First-principles data

monoclinic HfO2 (P21/c), Hg on Hf's site, in its lowest form at each charge
functional: hybrid DFT (HSE06)
remark: the supercell may bias an open shell's anisotropy; not checked against measurements
lowest principal value of the elastic dipole (positive if it expands the crystal) (charge -1, Fermi level at the valence band top): 6.4 eV
middle principal value of the elastic dipole (positive if it expands the crystal) (charge -1, Fermi level at the valence band top): 11.9 eV
highest principal value of the elastic dipole (positive if it expands the crystal) (charge -1, Fermi level at the valence band top): 14.8 eV

4H-silicon carbide (P63mc), vacant Si site neighboring O in an interstitial position (Vac_Si–O_i), in its lowest form at each charge
functional: DD-r²SCAN
remark: not checked against measurements
lowest principal value of the elastic dipole (positive if it expands the crystal) (charge -1, Fermi level at the valence band top): -14.7 eV
middle principal value of the elastic dipole (positive if it expands the crystal) (charge -1, Fermi level at the valence band top): 6.5 eV
highest principal value of the elastic dipole (positive if it expands the crystal) (charge -1, Fermi level at the valence band top): 14.4 eV

α-aluminium oxide, P-for-Al substitution (PAl), in its lowest form at each charge
functional: hybrid DFT (HSE06)
remark: not checked against measurements
lowest principal value of the elastic dipole (positive if it expands the crystal) (charge +2, Fermi level at the valence band top): -9.5 eV
middle principal value of the elastic dipole (positive if it expands the crystal) (charge +2, Fermi level at the valence band top): -9.5 eV
highest principal value of the elastic dipole (positive if it expands the crystal) (charge +2, Fermi level at the valence band top): 8.0 eV

InGaZnO4 (P2/m), N on O's site next to a vacancy of In, with its cations ordered, in its lowest form at each charge
functional: hybrid DFT (HSE06)
remark: the supercell may bias an open shell's anisotropy; not checked against measurements
lowest principal value of the elastic dipole (positive if it expands the crystal) (charge +1, Fermi level at the valence band top): -3.5 eV
middle principal value of the elastic dipole (positive if it expands the crystal) (charge +1, Fermi level at the valence band top): 7.3 eV
highest principal value of the elastic dipole (positive if it expands the crystal) (charge +1, Fermi level at the valence band top): 14.0 eV

diamond cubic silicon, vacancy neighboring Cl in an interstitial position (Vac_Si–Cl_i), in its lowest form at each charge
functional: DD-r²SCAN
lowest principal value of the elastic dipole (positive if it expands the crystal) (charge +2, Fermi level at the valence band top): 4.3 eV
middle principal value of the elastic dipole (positive if it expands the crystal) (charge +2, Fermi level at the valence band top): 7.9 eV
highest principal value of the elastic dipole (positive if it expands the crystal) (charge +2, Fermi level at the valence band top): 8.6 eV

hexagonal gallium(III) nitride, Sr-for-Ga substitution (SrGa), in its lowest form at each charge
functional: DD-r²SCAN
remark: not checked against measurements
lowest principal value of the elastic dipole (positive if it expands the crystal) (charge 0): 17.4 eV
middle principal value of the elastic dipole (positive if it expands the crystal) (charge 0): 20.4 eV
highest principal value of the elastic dipole (positive if it expands the crystal) (charge 0): 22.5 eV

beta-Si3N4 (P63/m), interstitial Mg, in the lowest form on its migration path
functional: DFT (r2SCAN)
remark: not checked against measurements
lowest principal value of the elastic dipole (positive if it expands the crystal) (charge +2, Fermi level at the valence band top): 0.2 eV
middle principal value of the elastic dipole (positive if it expands the crystal) (charge +2, Fermi level at the valence band top): 5.4 eV
highest principal value of the elastic dipole (positive if it expands the crystal) (charge +2, Fermi level at the valence band top): 5.4 eV

alpha-quartz silicon dioxide (P3221), native Si interstitial (Si_i), in its lowest form at each charge
functional: DD-r²SCAN
remark: a doubtful state; depends on the cell's size; not checked against measurements
lowest principal value of the elastic dipole (positive if it expands the crystal) (charge +4, Fermi level at the valence band top): -3.1 eV
middle principal value of the elastic dipole (positive if it expands the crystal) (charge +4, Fermi level at the valence band top): 0.6 eV
highest principal value of the elastic dipole (positive if it expands the crystal) (charge +4, Fermi level at the valence band top): 4.1 eV